Calculated properties

[r2SCAN + SOC] perovskite SrHfS3 in Pnma: intrinsic carrier concentration at 900 K = 2.9e+15 cm⁻³
[r2SCAN + SOC] silver ditungstate in P-1: intrinsic carrier concentration at 900 K = 1.1e+16 cm⁻³
[r2SCAN + SOC] BaSb2 in P21/m (remark: The undoped crystal's own electrons and holes change the coefficient by 10 μV/K or more up to 10²⁰ per cm³ at 300 K, up to 10²⁰ at 600 K and up to 10²⁰ at 900 K, and the second set's often at heavier doping and lower temperature too. Those values, of which some even have their sign reversed, hang on the overlap, and on giving electrons and holes the same relaxation time. r2SCAN can close a real gap): intrinsic carrier concentration at 300 K = 5.7e+19 cm⁻³, intrinsic carrier concentration at 600 K = 9.6e+19 cm⁻³, intrinsic carrier concentration at 900 K = 1.6e+20 cm⁻³
[HSE06 + SOC] barium monogermanide in Cmcm: intrinsic carrier concentration at 300 K = 2.9e+20 cm⁻³, intrinsic carrier concentration at 600 K = 3.4e+20 cm⁻³, intrinsic carrier concentration at 900 K = 4.1e+20 cm⁻³
[HSE06 + SOC] SrNiC2 in Amm2: intrinsic carrier concentration at 300 K = 1.6e+15 cm⁻³, intrinsic carrier concentration at 600 K = 7.1e+17 cm⁻³, intrinsic carrier concentration at 900 K = 7.6e+18 cm⁻³
[HSE06 + SOC] Ba3SrGe2 in Ibam: intrinsic carrier concentration at 300 K = 3.8e+16 cm⁻³, intrinsic carrier concentration at 600 K = 1.5e+18 cm⁻³, intrinsic carrier concentration at 900 K = 8e+18 cm⁻³
[HSE06 + SOC] AgCuHgSnS4 in I-4: intrinsic carrier concentration at 600 K = 1.9e+16 cm⁻³, intrinsic carrier concentration at 900 K = 4.2e+17 cm⁻³
[r2SCAN + SOC] Al2SbAs in I-42d: intrinsic carrier concentration at 900 K = 1.1e+16 cm⁻³
[r2SCAN + SOC] CaTi2SnO6 in Amm2: intrinsic carrier concentration at 900 K = 1.6e+15 cm⁻³
[r2SCAN + SOC] orthorhombic PdSe2 in Pbca (remark: The undoped crystal's own electrons and holes change the coefficient by 10 μV/K or more up to 10²⁰ per cm³ at 300 K, up to 10²⁰ at 600 K and up to 10²⁰ at 900 K, and the second set's often at heavier doping and lower temperature too. Those values, of which some even have their sign reversed, hang on the overlap, and on giving electrons and holes the same relaxation time. r2SCAN can close a real gap. HSE06 gives these bands a gap of 0.57 eV): intrinsic carrier concentration at 300 K = 2.4e+19 cm⁻³, intrinsic carrier concentration at 600 K = 6.6e+19 cm⁻³, intrinsic carrier concentration at 900 K = 1.3e+20 cm⁻³
[r2SCAN+U + SOC] nickel dioxide in R-3m (remark: The undoped crystal's own electrons and holes change the coefficient by 10 μV/K or more up to 10¹⁸ per cm³ at 900 K, and the second set's often at heavier doping and lower temperature too. Those values hang on the gap, and on giving electrons and holes the same relaxation time. HSE06 gives these bands a gap of 2.56 eV): intrinsic carrier concentration at 900 K = 7.6e+16 cm⁻³
[HSE06 + SOC] In2GeTe4 in I-4: intrinsic carrier concentration at 600 K = 1.3e+16 cm⁻³, intrinsic carrier concentration at 900 K = 6.8e+17 cm⁻³
[r2SCAN + SOC] BiSiSe3 in R-3 (remark: The undoped crystal's own electrons and holes change the coefficient by 10 μV/K or more up to 10¹⁸ per cm³ at 600 K and up to 10¹⁹ at 900 K, and the second set's often at heavier doping and lower temperature too. Those values hang on the gap, and on giving electrons and holes the same relaxation time. r2SCAN usually makes a gap too narrow. HSE06 gives these bands a gap of 0.72 eV): intrinsic carrier concentration at 300 K = 1.7e+14 cm⁻³, intrinsic carrier concentration at 600 K = 1.1e+17 cm⁻³, intrinsic carrier concentration at 900 K = 1.5e+18 cm⁻³
[HSE06 + SOC] CdZnSe2 in R3m: intrinsic carrier concentration at 900 K = 9.3e+14 cm⁻³
[HSE06 + SOC] Cd3Te2Se in Cc: intrinsic carrier concentration at 900 K = 8.2e+15 cm⁻³
[r2SCAN + SOC] Cu2ZnSnTe3Se in Cm (remark: The undoped crystal's own electrons and holes change the coefficient by 10 μV/K or more up to 10²⁰ per cm³ at 300 K, up to 10²⁰ at 600 K and up to 10²⁰ at 900 K, and the second set's often at heavier doping and lower temperature too. Those values, of which some even have their sign reversed, hang on the overlap, and on giving electrons and holes the same relaxation time. r2SCAN can close a real gap. HSE06 gives these bands a gap of 0.27 eV): intrinsic carrier concentration at 300 K = 2.9e+19 cm⁻³, intrinsic carrier concentration at 600 K = 4.5e+19 cm⁻³, intrinsic carrier concentration at 900 K = 7.5e+19 cm⁻³